ScYSb2 (space group P-3m1, No. 164), neutral vacancy on the Sc sublattice, 36-atom cell, chemical potentials of the pure elements / HSE06 (remark: doubtful: it includes the strain energy of another functional's geometry) / energy of formation: 4.8 eV
Ti2CSb (space group R-3m), neutral O interstitial, 28-atom cell, from the pure elements / SevenNet-0 (machine-learned potential) / energy of formation: -2.0 eV
Cu7Cr (space group Fm-3m, No. 225), neutral antisite Cr on the Cu sublattice (next to 12 Cu), Cu-rich limit, 32-atom supercell / GGA-PBEsol / energy of formation: -0.1 eV
Zr2WMo3 (space group R-3m), neutral Zr vacancy, 24-atom cell, from the pure elements / GGA-PBEsol / energy of formation: 5.9 eV
Sb6S2Te7 (space group P-1), neutral Te vacancy (site 2 of 4), 30-atom cell, from the pure elements / SCAN+rVV10 (remark: doubtful: it includes the strain energy of another functional's geometry) / energy of formation: 1.4 eV
MgAgZn2Se4 (space group I-42m), neutral Ag-on-Mg antisite, 32-atom cell, from the pure elements / GGA-PBEsol / energy of formation: 2.4 eV
GaMn3Hf2 (space group R-3m, No. 166), neutral antisite Hf on the Mn sublattice, 24-atom cell, chemical potentials of the pure elements / PET-OMat-S (machine-learned potential) / energy of formation: 1.4 eV
Zr3YN4 (space group Pm-3m, No. 221), neutral vacancy on the Y sublattice, 32-atom cell, chemical potentials of the pure elements / MACE-MPA-0 (machine-learned potential) / energy of formation: 3.7 eV
Ti6Zr2Si7Ge (space group Cm, No. 8), neutral vacancy on the Si sublattice (site 2 of 5), 32-atom cell, chemical potentials of the pure elements / r²SCAN / energy of formation: 2.6 eV
Ga3In5As5Sb3 (space group Cm, No. 8), neutral antisite As on the Ga sublattice (site 2 of 3), 48-atom cell, chemical potentials of the pure elements / r²SCAN+SOC (remark: doubtful: it includes the strain energy of another functional's geometry) / energy of formation: 1.6 eV
Ba2Sr6Au (space group Fm-3m), neutral Sr vacancy, 36-atom cell, from the pure elements / r²SCAN+D4 / energy of formation: 1.4 eV
Pt3Sc2Mg2 (space group R-3m, No. 166), neutral antisite Sc on the Pt sublattice (14-fold site), 49-atom cell, chemical potentials of the pure elements / GGA-PBEsol (remark: doubtful) / energy of formation: 1.8 eV